{"formula": "Pd8In", "sg": "I4/mmm", "case": "(110) surface, 17.6 Å film", "xc": "DFT (LDA)", "work function [eV]": 5.32}
{"formula": "RhPt2Ni2Al5", "sg": "P4/mmm, tetragonal", "case": "(110) slab, d_slab = 6.2 Å", "xc": "r²SCAN+rVV10", "electronic DOS in a window of about ±0.2 eV centered on the Fermi energy [states/eV per atom]": 0.424}
{"formula": "MnZrS3", "sg": "P21/m, monoclinic", "case": "(100) slab, d_slab = 13.9 Å", "xc": "PBEsol+SOC", "γ_surf [J/m2]": 0.89}
{"formula": "mitrofanovite Pt3Te4", "sg": "R-3m", "case": "(11-20) surface, 8.0 Å film", "xc": "DFT-r2SCAN", "work function [eV]": 4.82}
{"formula": "palladium", "sg": "Fm-3m, cubic", "case": "substitutional platinum (Pt_Pd), 1 out of 27", "xc": "LAK", "electronic DOS in a window of about ±0.4 eV centered on the Fermi energy [states/eV per atom]": 1.731}
{"formula": "CaCu2Si", "sg": "R-3m, rhombohedral", "xc": "DFT (LDA)", "V/N [A^3/atom]": 16.9}
{"formula": "ScAgGa", "sg": "Immm, orthorhombic", "case": "(100) slab, d_slab = 6.7 Å", "xc": "vdW-DF2", "electronic DOS in a window of about ±0.2 eV centered on the Fermi energy [states/eV per atom]": 1.058}
{"formula": "CsRb2IrO4", "sg": "I-4m2, tetragonal", "case": "sulfur atom occupying an oxygen lattice site (S_O), 1 out of 16", "xc": "DFT-r2SCAN", "substitutional energy [eV]": 1.90}
{"formula": "Ta4WRu", "sg": "P4/mmm", "case": "(110) surface, 9.0 Å film", "xc": "MS-B86bl", "work function [eV]": 4.49}
{"formula": "WRu3", "sg": "I4/mmm, tetragonal", "case": "(100) slab, d_slab = 3.8 Å", "xc": "DFT-PBEsol", "work function [eV]": 4.69}
{"formula": "Ta10W", "sg": "C2/m", "case": "(001) surface, 18.5 Å film", "xc": "HSE03", "work function [eV]": 3.87}
{"formula": "Mg9In2Al", "sg": "P4/mmm, tetragonal", "case": "neutral nitrogen interstitial (N_i), 48-atom simulation cell, with respect to the elemental phases", "xc": "DFT-PBEsol", "formation energy E_f [eV]": -0.75}
{"formula": "AgAl6", "sg": "R-3m", "xc": "EAM (force field)", "B0 [GPa]": 85}
{"formula": "BeZn3SeS3", "sg": "R3m, rhombohedral", "xc": "DFT-PBEsol", "longitudinal sound velocity vl (polycrystalline) [km s⁻¹]": 5.528, "transverse sound velocity vt of the polycrystalline aggregate [km s⁻¹]": 2.999, "ΘD (elastic) [K]": 376.2}
{"formula": "La2CuZnSi2", "sg": "P-6m2", "xc": "DFT-r2SCAN", "lattice parameter a [Å]": 4.194, "cell length c [Å]": 8.697, "ρ_calc [g/cm^3]": 5.802, "average nearest-neighbor distance ⟨dNN⟩ [Å]": 2.681, "min. internuclear distance [Å]": 2.421}
{"formula": "Ba4PBiO", "sg": "I4mm, tetragonal", "xc": "MACE-MPA-0 (machine-learned potential)", "remark": "without LO-TO splitting", "highest-frequency Γ mode without LO–TO splitting [cm^-1]": 269}